We ran r²SCAN+D3(BJ) on trigonal Al4S2SeTe (space group P3m1) (+1.5% biaxial strain in the (0001) plane, other dimensions held) and found that its strain energy is 4.267 meV/atom and its average in-plane stress (tensile positive) is 1.835 GPa.